Compound  Space group  Case  Functional  Remark  Ionization energy [eV]
Sr2HfTiO6  I4/m  (100) surface, 8.3 Å film  DFT-LDA  -  6.5
YSc2N3  Immm, no. 71  (010) facet, 6.9 Å film  GGA-PBEsol  -  3.4
K2MgCl4  I4/mmm, no. 139  (100) facet, 9.8 Å film  HSE06@PBE  -  7.3
ZrTe5  Cmcm  sheet, 2 layers  PBE+D3(BJ)  doubtful: the k-points may have missed a band edge, or a crossing of bands  4.4